Simulation summary

Si2Cl6/Si(100)-p(2×2), clean surface with buckled dimers, coverage 0.85 per nm², reacted: split into Si2Cl5 (on Si) and Cl (on Si), 1 Si-Cl bond opened by rev-vdW-DF2//r2SCAN+rVV10 (remark: the same calculation in r2SCAN+rVV10 missed its lab check; other products may be lower) => ΔE_ads, reactive, from the gas phase (exothermic < 0) -2.65 eV
isolated neutral Na–Cu diatomic system, spin-polarized (unrestricted), lowest state found by scalar-relativistic r2SCAN => mean-square total spin ⟨S²⟩ at a distance of 0.15 Å 2.00, mean-square total spin ⟨S²⟩ at a distance of 0.2 Å 2.00, mean-square total spin ⟨S²⟩ at a distance of 0.25 Å 2.01, mean-square total spin ⟨S²⟩ at a distance of 0.3 Å 0.00, mean-square total spin ⟨S²⟩ at a distance of 0.35 Å 0.00, mean-square total spin ⟨S²⟩ at a distance of 0.4 Å 0.00
anatase cell of 16 TiO2 units in which lanthanum replaces 2 of the titanium atoms and 1 oxygen atom is missing, lowest-energy configuration found, zero stress, space group P1 by DD-PBE0 on r2SCAN+rVV10 geometries (remark: not checked against measurements; the anatase cell is partly reconstructed; functionals give different space groups) => calculated bandgap 3.62 eV
wurtzite GaN (P63mc), Si on N's site, charge 0, spin 1/2, about C1 symmetry by DD-PBE0 on HSE06 geometries => total gallium spin population 0.24 electrons, total nitrogen spin population 0.36 electrons, total silicon spin population 0.40 electrons
Ti impurity at the Σ5 (210)[001] symmetric tilt grain boundary in face-centered cubic Cu, 1 solute atom per 0.86 nm² by r2SCAN meta-GGA (remark: only its sign was checked against measurements) => solute-induced change in the work of separation per solute atom in the Rice-Wang model, lowest-energy site on either fracture surface (negative = embrittling) 0.08 eV, work of separation with solute minus that without, per area (solute at the most stable site of either fracture surface) 0.01 J/m^2
Mo(EtBz)2/HCOOH thermal ALD process for Mo on Mo(110), doses: 10 Pa for 2 s then 100 Pa for 10 s, with 5 s purges, PhEt: ethylbenzene by a mean-field microkinetic model on RPBE//rev-vdW-DF2 (worse than guessing on published processes) (remark: this model missed its lab check; the model has no sink for the precursor's carbon, so any that stays limits growth; saturation is unsure, as dense layers rebuild the surface; no growth of Mo, with solid Mo2C favoured; that may be false, as this functional puts deposition too far uphill) => net Mo deposition per ALD cycle at 200 °C 0.00 atoms/nm²
gaseous IrF2(OH)⁺, doublet, cation of: difluoro(hydroxo)iridium by ωB97X-D3(BJ) => Ir(center)–F(ligand) distance 1.768 Å, Ir–O distance 1.780 Å, F-Ir-F bond angle 137 degrees, ∠F–Ir–O 112 degrees
SrTiO3 perovskite, (111) film at 0% biaxial strain, space group Cc, pseudocubic axes a ≤ b ≤ c, single domain at 0 K and fixed strain by DFT (PBEsol) (remark: the same calculation in r2SCAN+rVV10 missed its lab check; functionals disagree on whether it's polar; seems to include a switch that may be irreversible; the cell is polar, so this may be a frozen ferroelectric's response; its symmetry isn't settled; omits the quantum motion that keeps real SrTiO3 non-polar) => out-of-plane dielectric constant between fields of ±1 MV/cm 340, field-induced polarization perpendicular to the film at 1 MV/cm, for the stiffer field polarity 9.18 μC/cm², volumetric energy storage density (ESD) at 1 MV/cm across the film thickness in the stiffer bias polarity 4.04 J/cm³